We ran HSE06 on N on O's site next to Sr on Hf's site in HfO2 [Pca21] (charge 0, spin 1/2, on the O site with 3 Hf at a mean 2.10 Å, about C1 symmetry, nucleus: O with 3 Hf at 1.99 to 2.18 Å, 2.72 Å from the atom with the most spin) (remark: the electron may be partly the host's own) and found that its principal ¹⁷O hyperfine value (smallest in size) is -2.95 MHz, its principal ¹⁷O hyperfine value (middle in size) is -3.06 MHz, its principal ¹⁷O hyperfine value (largest in size) is -12.5 MHz and its core-polarization part of the isotropic ¹⁷O hyperfine coupling is 2.34 MHz.

We ran HSE06 on interstitial O at the interface between SiO₂ and Si₀.₇₅Ge₀.₂₅(110) strained to the Si lattice (0.3 Å inside the Si₀.₇₅Ge₀.₂₅ from interface no. 1, bonded to 2 Si for the 0 charge state, to 2 Si for the -2 charge state) (remark: one site in one model; one charge is only metastable; this method missed its lab check) and found that its transition level above valence band of Si0.75Ge0.25 (0/-2) is 2.44 eV, its transition level below conduction band of Si0.75Ge0.25 (0/-2) is -1.54 eV, its transition level above valence band of amorphous SiO2 (0/-2) is 6.25 eV and its transition level below conduction band of amorphous SiO2 (0/-2) is 1.22 eV.

We ran RPBE + defect scattering theory on P on Si's site near Si on Ti's site in titanium monosilicide [Pnma] (remark: not checked against measurements; only the initial slope, as a whole at.% may add far less) and found that its residual resistivity in the dilute limit (averaged over directions) is 73.3 μΩ cm per at.%.

When the reaction Si-H* + AlMeCl2 → Si-AlCl2* + CH4 (ligand exchange on a hydrogen-ended surface) on H/Si(100)-(2×1) with one H at each end of every dimer (computational cell spanning 1.18 nm^2) is calculated with transition-state theory on HSE06-D3(BJ)//r2SCAN+rVV10 (remark: not checked against measurements), the log10 of the rate constant of crossing the barrier in s⁻¹ (from the adsorbed state, 300 °C) is 0.8 and the log10 of the rate constant of crossing the barrier in s⁻¹ (from the adsorbed state, 400 °C) is 2.6.

When a C atom (in a molecule with no bond to the surface; bonded to 3 H and C; C-C 1.52 Å) of intact adsorbed Zr(NEtMe)4 on α-cristobalite SiO2(101) with 4.9 single silanols per nm² (coverage 0.61 per nm²) is calculated with PBEsol ΔSCF on r2SCAN+rVV10 geometries (remark: its lab check passed, but had no case like this; at best metastable, as a reacted form is lower), the core-level C 1s binding energy (from the vacuum level of the adsorbate-free surface, calibrated to one measured line) is 290.45 eV.

When one hydrogen atom introduced into the amorphous Ru₃₇Ta₃₇N₂₆ structure (in equilibrium with ideal H₂(g), most favorable site 50% filled, mean across cells) is calculated with r2SCAN (remark: not checked against measurements; a learned potential made the glass), the log10 of the gas pressure in bar (25 °C) is -3.0, the log10 of the gas pressure in bar (100 °C) is -1.1 and the log10 of the gas pressure in bar (400 °C) is 2.5.

We ran HSE06 on F on O's site next to Mg on Zr's site in monoclinic ZrO2 [P21/c] (charge 0, spin 1/2, on the O site with 3 Zr at a mean 2.09 Å, about C1 symmetry, nucleus: Zr with 7 O at 2.05 to 2.25 Å, 2.25 Å from the atom with the most spin) (remark: this charge is never the stable one; the isotropic part lacks core polarization) and found that its axial ⁹¹Zr hyperfine coupling b (A∥ = a + 2b) is 0.46 MHz.

When the aqueous cleavage of the Hf-O bond of Hf(OSiH3)2(OH)-OSiH3 (a cluster model of a silicate of Hf) by HF with H3O⁺ (3 further explicit waters, etchant at 1 mol/L, its parts already together, a path on which the metal first binds the new group) is calculated with ωB97M-V/SMD//B3LYP-D4 (remark: this method missed its lab check; includes the metal's uptake of water; the metal may hold too few waters; forms with a further bridge, which can be much lower, were left out), the electronic energy of the product complex relative to the separated reactants is -182.4 kJ/mol.